| Formula | Space group | Functional | Result |
|---|---|---|---|
| trigonal intermetallic Rb₃K₃Bi₂ | P3m1 | HSE | calculated E_g (direct) 0.40 eV; calculated energy gap including spin-orbit interaction 0.00 eV |
| In3ThCl7 | Cm | HSE | calculated E_g (direct) 3.63 eV; calculated energy gap including spin-orbit interaction 3.35 eV; calculated E_g^dir (with SOC) 3.61 eV |
| Rb3KAg2Sb2 | Pm | HSE | calculated E_g (direct) 1.84 eV; calculated energy gap including spin-orbit interaction 1.72 eV; calculated E_g^dir (with SOC) 1.81 eV |
| orthorhombic cesium rubidium bromide (CsRb₂Br₃) | Immm | HSE | calculated E_g (direct) 5.51 eV; calculated energy gap including spin-orbit interaction 5.34 eV; calculated E_g^dir (with SOC) 5.34 eV |
| monoclinic lithium iron chromium oxide (Li₃Fe₃CrO₈) | C2/m | HSE | calculated E_g (direct) 2.16 eV |
| Na6MgS4 | P63mc | HSE | calculated E_g (direct) 3.56 eV; calculated energy gap including spin-orbit interaction 3.56 eV |
| monoclinic cesium lithium iridium oxide (Cs₃LiIrO₄) | C2/c | r²SCAN | calculated E_g (direct) 1.22 eV; calculated energy gap including spin-orbit interaction 1.07 eV |
| tetragonal CsNa₂PSe₄ | I4̄2m | HSE | calculated E_g (direct) 2.75 eV; calculated energy gap including spin-orbit interaction 2.70 eV |
| Rb2Ni3PdF12 | R-3m | r²SCAN+U | calculated E_g (direct) 0.84 eV |
| orthorhombic CICl₂F₃ | Cmce | HSE | calculated E_g (direct) 3.31 eV; calculated energy gap including spin-orbit interaction 3.30 eV; calculated E_g^dir (with SOC) 3.30 eV |
| trigonal radium europium niobium oxide (Ra₃EuNb₂O₉) | P3̄m1 | HSE | calculated E_g (direct) 0.64 eV |
| rhombohedral CeOI₂ | R3m | HSE | calculated E_g (direct) 0.93 eV; calculated energy gap including spin-orbit interaction 0.51 eV; calculated E_g^dir (with SOC) 0.56 eV |
| Rb3I2Cl | P-3m1 | r²SCAN+rVV10 | calculated E_g (direct) 4.36 eV; calculated energy gap including spin-orbit interaction 4.05 eV |
| tetragonal Ba₂CuSi₂O₇ | P4̄2₁m | HSE | calculated E_g (direct) 3.93 eV |
| triclinic CuMn₇(PO₄)₁₂ | P1 | HSE | calculated E_g (direct) 0.27 eV |
| cubic sodium barium bromide (Na₆BaBr₈) | Fm3̄m | r²SCAN+rVV10 | calculated E_g (direct) 4.80 eV |